Simulation summary

We ran DFT-PBEsol on TiO2 (space group P3221) and found that its lowest zone-center optical phonon frequency (negative if imaginary) is 18.31 cm^-1, its average high-frequency dielectric constant is 3.664, its directionally averaged long-wavelength refractive index is 1.914 and its birefringence Δn (n_e − n_o) is 0.036. Experimentally, TiO2 (phase not stated) has a refractive index of 2.71. Experimentally, TiO2 (rutile, P42/mnm) has an electronic permittivity of 7.3 (square of refractive index) and a size of the birefringence of 0.28 (at 589 nm).
When wurtzite InN (space group P63mc) (+3% uniaxial strain along [0001]) is calculated with PET-OMat-S (machine-learned potential), the lowest zone-center optical phonon frequency (negative if imaginary) is 83.59 cm^-1.